Simulation summary

amorphous SiOCN (hydrogen content 11 at.%, cell composition Si40O40N18C10H14), one H2O molecule, bottleneck of one cell, ring = 7 Si + 2 N + 5 O, d(bottleneck center–nearest atom) = 1.33 Å in the unperturbed host, guest–host d_min = 1.40 Å for H···O / transition-state theory on r²SCAN+rVV10 (remark: not checked against measurements; the glass is a bond-switching model; may hold only below about 10^1 Pa; for the intact gas, which may also react with the glass; uncertain by an order of magnitude or more; a real film may be far more permeable) / log10 of that cell's dilute-gas permeability in mol/(m s Pa) at 25 °C: -28.4
amorphous In-Zn mixed oxide with a molar In-to-Zn ratio of 1:5, Zn atom (neighbours O at 1.95, 2.02, 2.02 and 2.11 Å; H at 1.69 Å; nearest metal Zn at 2.95 Å; 1.69 Å from the defect) at interstitial H (charge 0; as H on metal; nearest metals Zn at 1.7 Å, Zn at 1.7 Å, Zn at 2.4 Å, Zn at 2.7 Å and Zn at 2.8 Å) / HSE06 on r²SCAN geometries (remark: a learned potential made the glass; this form is never the stable one in HSE06) / s-orbital spin population in the atom's PAW sphere: -0.010 electrons / α minus β p-electron population in the atom's PAW sphere: -0.004 electrons / on-site d spin population (PAW sphere): 0.092 electrons
the reaction SiHCl2* → SiCl2* + H* on Si-terminated C49-TiSi2(021) (axes a < c < b) / rev-vdW-DF2 (remark: not checked against measurements) / energy of reaction with all species adsorbed separately: -0.21 eV
sinoite (N2OSi2), missing Si atom, charge 0, atom: Si with 1 O at 1.65 Å, 2 N at 1.74 to 1.78 Å and 1 Si at 2.49 Å, 1.5 Å from the defect / PBEsol ΔSCF on r²SCAN geometries (remark: such values missed their lab check; the frozen core may make Si's shifts 10 to 20% too large) / Si 2p core-electron binding energy shift (ΔCEBE) relative to the pristine lattice: -0.36 eV
fully strained Si0.5Ge0.5(001)-(2×1) on the Si lattice, H-covered, in-plane strain −2.0%, reaction PH3(g) + H* → PH2* + H2(g) (exchange with a surface group; the two bonds swap partners) at a surface Si atom, A = 2.36 nm² per surface cell / transition-state theory on RPBE//r²SCAN+rVV10 (remark: not checked against measurements; one random arrangement of the alloy) / lg(r/s⁻¹) per free surface site, gas → TS, 1 Torr, 400 °C: -14.1 / lg(r/s⁻¹) per free surface site, gas → TS, 1 Torr, 600 °C: -10.2 / lg(r/s⁻¹) per free surface site, gas → TS, 1 Torr, 800 °C: -7.6 / lg(r/s⁻¹) per free surface site, gas → TS, 1 Torr, 1000 °C: -5.8
organosilicate glass (SiCOH) with one methyl group to three Si (modelled as Si30C10O55H30), reaction Si-O + H2O → Si-OH + H-O of one molecule with one Si-O bond, at one 1.6 Å bond picked as typical, with the attacked Si bonded to 4 O, and the leaving O to 2 Si at an angle of 164° to the bond / r²SCAN on r²SCAN+rVV10 geometries (remark: not checked against measurements; the glass is a bond-switching model) / pre-reactive complex energy relative to the separated reactants (free molecule and empty glass): -0.23 eV
AlZr in Cmcm, Zr–Al vacancy pair / RPBE (remark: the same calculation in r2SCAN missed its lab check on diffusion in compounds; a lower path may exist) / a-axis diffusion barrier: 0.89 eV / E_a for diffusion ∥ a, including the formation energy, stoichiometric material at 300 °C: 4.95 eV / b-axis migration barrier: 1.96 eV / total diffusion barrier along the b axis including defect formation, at stoichiometry and 300 °C: 6.02 eV / migration barrier along c: 0.95 eV / Q∥c (formation plus migration), stoichiometric crystal at 300 °C: 5.02 eV
GaLi2 in Cmcm, structure optimized with r2SCAN, axes chosen so that b > a > c / r²SCAN + Boltzmann transport with a constant mean free path (remark: this method missed its lab check; a component's sign depends on the scattering that is assumed) / weak-field ordinary Hall coefficient at 295 K with the magnetic field along the a axis: 3.14 ×10⁻¹⁰ m³/C / ordinary Hall effect (OHE) coefficient in a weak b-axis magnetic field at 295 K (negative for electrons): 1.26 ×10⁻¹⁰ m³/C / ordinary Hall coefficient R_0 in the low-field limit (T = 295 K, H ∥ c, negative for electrons): -0.288 ×10⁻¹⁰ m³/C / direction-averaged ordinary low-field Hall coefficient R_H at 295 K (negative for electrons): 1.37 ×10⁻¹⁰ m³/C
oxygen vacancy in amorphous In–Zn–O (In:Zn = 5:1), structure 7, 174 atoms per cell / HSE06 (relaxed in HSE06) + transition-state theory with r²SCAN prefactors (remark: a learned potential made the glass; not checked against measurements; the highest saddle's energy is only estimated; corrected for the glass's own relaxation) / activation energy of the defect's diffusivity at charge +2, 100 to 400 °C: 0.92 eV / log10 D_0 (cm²/s), q = +2, 100–400 °C: -1.2
an O vacancy near the interface of amorphous SiO2 on amorphous InGaZnO4 (model 2), 1.2 Å into the amorphous InGaZnO4 from interface 1, at a site bonded to 1 In + 2 Zn / HSE06 (remark: one site in one model) / integrated spin density in charge state 0: 0.00 μB / d(Zn–Zn), shortest across the vacancy in the 0 charge state: 2.64 angstrom
amorphous Ga-Zn oxide (Ga:Zn = 2:1), Ga atom (neighbours O at 1.83, 1.86 and 1.87 Å; nearest metal Zn at 2.64 Å; 4.53 Å from the defect) with the most spin in its sphere at an O vacancy holding one H (charge 0; as H on metal; the missing O was bonded to 2 Ga and 1 Zn; nearest metals Ga at 1.9 Å, Ga at 2.0 Å, Zn at 2.1 Å, Ga at 2.6 Å and Zn at 3.1 Å) / LAK on r²SCAN geometries (remark: a learned potential made the glass; this form is never the stable one in HSE06) / s-orbital spin population in the atom's PAW sphere: 0.114 electrons / α minus β p-electron population in the atom's PAW sphere: 0.110 electrons / on-site d spin population (PAW sphere): 0.006 electrons
first intermediate in the aqueous cleavage of the Si-O bond of Si(OH)F2-OSiH3 (a cluster model of SiO2) by H2O2 (keeping its O-O bond), 3 further explicit waters, etchant at 1 mol/L, associative path; at this point: adduct / ωB97M-V/SMD//B3LYP-D4 / Si-O Wiberg bond order (bond to the leaving group): 0.68 / charge of the central Si in Knizia's intrinsic atomic orbital scheme: 1.96 e / IAO-derived partial atomic charge on the O being displaced: -1.02 e
the second transition state in the aqueous cleavage of the Si-Si bond of SiH2(OH)-SiH2BH3⁻ (a cluster model of boron-doped silicon) by OH⁻, 3 further explicit waters, etchant at 1 mol/L, associative path; at this point: Si-Si breaks / B3LYP-D4/C-PCM (remark: continuum solvation is poor at so high a charge) / interatomic distance r(Si-Si) for the bond to the departing group: 2.934 angstrom / magnitude of the unstable-mode frequency: 183 1/cm
Sc + Te system (two neutral atoms in free space), ΔE = E_pair − ΣE_atom, lowest electronic state identified / scalar-relativistic r²SCAN (remark: not checked against measurements) / interaction energy at a separation of 0.6 Å: 1048.4 eV / interaction energy at a separation of 0.7 Å: 617.8 eV / interaction energy at a separation of 0.8 Å: 390.0 eV / interaction energy at a separation of 0.9 Å: 258.4 eV / interaction energy at a separation of 1 Å: 175.5 eV / interaction energy at a separation of 1.1 Å: 119.3 eV
the gas-phase reaction Ru(tmm)(CO)2 + Si(OH)3(Si(OH)3) → Ru(Si(OH)3)2(tmm)(CO)2, second reactant: a molecular model of an oxygen vacancy, which is an Si-Si bond; surface modeled: silica; tmm: trimethylenemethane / PBE0-D3(BJ)//ωB97X-D3(BJ) (remark: not checked against measurements) / enthalpy of reaction at 298 K: -176.4 kJ mol⁻¹
diamond cubic Si in Fd-3m, interstitial C, charge +1, spin 1/2, about C2v symmetry, nucleus: Si with 1 C at 1.77 Å and 2 Si at 2.29 Å, 1.77 Å from the atom with the most spin / PBEsol on HSE06 geometries (remark: another electronic state than HSE06's; the isotropic part lacks core polarization) / ²⁹Si Fermi contact term: 8.70 MHz / axial spin-dipolar term b of the ²⁹Si A-tensor (A∥ = a_iso + 2b): -0.04 MHz
HfO2 in Pca21, N on O's site, in its lowest form at each charge / HSE06 (remark: not checked against measurements) / lowest eigenvalue of the elastic dipole tensor in charge state +1, with the Fermi level at the VBM (positive for lattice expansion): 1.0 eV / middle of the three eigenvalues of the elastic dipole P, charge state q = +1, Fermi level pinned at the VBM, P > 0 for expansion: 8.1 eV / maximum eigenvalue of the elastic dipole tensor P_ij for q = +1 and E_F = E_VBM (positive = expansive): 11.3 eV
HF on the bare molybdenum (110) surface, molecularly adsorbed at 0.89 per nm² / r²SCAN+rVV10 (remark: this method missed its lab check; at best metastable, as a reacted form is lower in r2SCAN+rVV10) / adsorption energy (negative if bound): -0.41 eV
aqueous conversion of [As(C2H4NO2)(OH)2] (seesaw, singlet, ligand bound by 1 amine N and 1 carboxyl O) to [AsO(C2H4NO2)] (trigonal pyramidal, singlet, ligand bound by 1 amine N and 1 carboxyl O), balanced by liquid water; ligand, in any protonation state: glycinate / r²SCAN-D4/SMD//B3LYP-D4 with no outer waters (remark: not checked against measurements) / change in standard Gibbs free energy at 25 °C: 9.9 kJ mol⁻¹
hydroxylated m-ZrO2(-111) surface (4.5 bridging OH/nm²), reaction O-H* + Hf(NMe2)4 → O-Hf(NMe2)3* + HNMe2 (Hf(NMe2)4 = tetrakis(dimethylamido)hafnium) at a full inhibitor layer of acetylacetone (enol) (bound by Hacac + OH* → C5H7O2* + H2O; 3.0 per nm²), 1.33 nm² surface unit cell, gas-phase pressure of 10 Pa / transition-state theory on optB88-vdW//r²SCAN+rVV10 (remark: not checked against measurements; a higher saddle may lie on the way; an unconfirmed saddle; with estimated vibrations) / Arrhenius activation energy of the reaction from the adsorbed state at 250 °C: 2.62 eV / log10 of the rate constant from the adsorbed state in s⁻¹ at 250 °C: -18.2 / lg of the reactive collision probability at the surface at 250 °C: -32.7
4H-SiC in P63mc, interstitial Si, net spin 1 μB at charge -1 and 0 μB at charge -2 / HSE06 (remark: one charge is never the lowest (negative U)) / E(−1/−2) - E_VBM: 2.88 eV / E_CBM - E(−1/−2): 0.26 eV
amorphous HfO2 capacitor with TaN(001) electrodes, O atom (bonded to 4 Hf at 2.14 to 2.81 Å and 1 Ta at 2.16 Å; 2.0 Å into the amorphous HfO2 from the electrode's outer plane) in a stack / r²SCAN ΔSCF (remark: atoms' shifts narrowly missed their lab check; one small model of the interface; the shift's zero is unsure by a few tenths of an eV) / O 1s CLS vs. mean BE in a-HfO2 at 3–5.5 Å from the metal: -0.37 eV
interstitial F in amorphous InGaZnO4, at a site where it rests at charge -1 as a fluoride ion, with F bonded to Ga at 1.93 Å, Zn at 2.01 Å, Zn at 2.29 Å, Fermi level at the conduction band minimum, against ½F2 / HSE06 (remark: a learned potential made the glass; not checked against measurements; one site in one model) / defect formation energy, q = -1: -3.49 eV
Cs + Pb system (two neutral atoms in free space), different orbitals for different spins, lowest state found / scalar-relativistic ωB97M-V (remark: unlike r2SCAN's) / number of excess majority-spin electrons at a distance of 0.9 Å: 3 / number of excess majority-spin electrons at a distance of 2.6 Å: 1
Cu (111), bare, reaction RuO4 → RuO3* + O* at a full inhibitor layer of pyrrole (bound by pyrrole → C4H4N* + ½ H2; 4.0 per nm²), less one molecule per cell,, 1.48 nm² surface unit cell, gas-phase pressure of 10 Pa / transition-state theory on rev-vdW-DF2//r²SCAN+rVV10 (remark: not checked against measurements; with estimated vibrations) / Arrhenius activation energy of the reaction from the adsorbed state at 250 °C: 1.10 eV / log10 of the rate constant from the adsorbed state in s⁻¹ at 250 °C: 2.6 / log10 of the gross forward rate per site in s⁻¹ at 250 °C, not corrected for the reverse reaction: 2.6
the gas-phase dissociation Ru(EtCp)Et(CO) → Ru(EtCp)(CO) + C2H5 / PBE0-D3(BJ)//ωB97X-D3(BJ) (remark: not checked against measurements) / bond dissociation energy at 0 K: 2.90 eV
an isolated pair of neutral Y and Hf atoms, lowest electronic state found, classical scattering by the repulsive part of the potential, by centre-of-mass energy / scalar-relativistic MP2 (remark: not checked against measurements; far from CCSD(T), as second order isn't enough) / momentum transfer cross-section σ_mt at a collision energy of 100 eV: 4.94 Å² / momentum transfer cross-section σ_mt at a collision energy of 300 eV: 3.20 Å² / momentum transfer cross-section σ_mt at a collision energy of 1000 eV: 1.83 Å² / momentum transfer cross-section σ_mt at a collision energy of 3000 eV: 1.02 Å²
COS/TiN(100), clean surface, molecularly adsorbed at 0.86 per nm² / rev-vdW-DF2 / shortest interfacial O-Ti bond, adsorbate O to substrate Ti: 2.12 angstrom
bare Pt(111) facet, reaction SiMe3* → SiMe2* + Me* (further dissociation; following SiMe3(NMe2) → SiMe3* + NMe2*; the grafted Si is bonded to one Pt of the surface), A = 1.07 nm² per surface cell / r²SCAN+rVV10 (remark: its electronic state is in doubt) / transition-state interatomic distance of the Si–C bond broken in the reaction: 2.04 angstrom / lower bound on the TS imaginary frequency: 139 1/cm
gas-phase proton-transfer reaction PtCl2(CO)2 + HCOOH → Pt(HCOO)Cl(CO)2 + HCl / PBE0-D3(BJ)//ωB97X-D3(BJ) (remark: the same calculation in ωB97M-V missed its lab check on transition metals' reaction enthalpies) / enthalpy of reaction at 298 K: 30.2 kJ mol⁻¹
OH/NH-covered β-Si3N4(0001), with 6.0 OH nm⁻² and 6.0 NH nm⁻², reaction N-H* + RuO4 → N-RuO3(OH)*, A = 1.50 nm² per cell / optB88-vdW//r²SCAN+rVV10 (remark: not checked against measurements; the slab has a lower form) / energy of the adsorbed products relative to the separated reactants: 1.24 eV
amorphous In-Ga mixed oxide with a molar In-to-Ga ratio of 1:1, metal atom (of those within 4 Å) whose 1s level changes most at interstitial H (charge +1) / LAK ΔSCF on r²SCAN geometries (remark: not checked against measurements; a learned potential made the glass; without the cell's charged background, about 0.2 eV higher per unit of positive charge; some sites include a lasting rearrangement of the glass) / Ga 2p core-level shift (CLS) averaged over 6 Ga sites and referenced to the mean Ga binding energy in the defect-free film: 0.27 eV / lowest Ga 2p chemical shift from the mean gallium binding energy in the defect-free film (6 sites where the atom is gallium): -0.19 eV / XPS binding-energy shift of Ga 2p from the gallium average in the defect-free film (highest value among 6 sites where the probed atom is Ga): 0.59 eV / In 3d core-level shift (CLS) averaged over 10 In sites and referenced to the mean In binding energy in the defect-free film: 0.40 eV / lowest In 3d chemical shift from the mean indium binding energy in the defect-free film (10 sites where the atom is indium): 0.03 eV / XPS binding-energy shift of In 3d from the indium average in the defect-free film (highest value among 10 sites where the probed atom is In): 0.77 eV